Crystal  Space group  System  Functional  Remark  Result
zinc-blende ZnSe  F-43m  Ni on Zn's site, with the pure elements as reservoirs  HSE06  a hybrid suits this metal reservoir poorly; not checked against measurements  formation energy with Fermi level in mid gap 0.81 eV; most stable charge with Fermi level in mid gap 0.00 e; formation energy with Fermi level at valence band top (charge 0) 0.81 eV; formation energy with Fermi level at valence band top (charge -1) 2.61 eV
clean (110) surface of tungsten  -  reaction Hthd → C11H19O2* + H* (in which further bonds part too; Hthd = 2,2,6,6-tetramethyl-3,5-heptanedione (enol)), surface cell area 1.48 nm², p = 10 Pa  transition-state theory on r2SCAN+rVV10  this method missed its lab check on sticking probabilities; other bonds change too  log10 of the reverse rate constant in s⁻¹ (250 °C) 1.9
gaseous WCp  -  name: (cyclopentadienyl)tungsten  r2SCAN-D4//ωB97X-D3(BJ)  not checked against measurements; a ground state's spin is unsure  anion vertical detachment energy 0.77 eV
interstitial O2 molecule in amorphous In-Ga-Zn oxide (In:Ga:Zn = 1:1:4)  -  E_F at the CBM, relative to O2 gas  HSE06 (relaxed in HSE06)  a learned potential made the glass; not checked against measurements, and a related check on crystals missed; without dispersion  standard deviation over sites beside voids of the formation energy (charge 0) 0.31 eV; standard deviation over sites beside voids of the formation energy (charge -1) 0.33 eV; standard deviation over sites beside voids of the formation energy (charge -2) 0.22 eV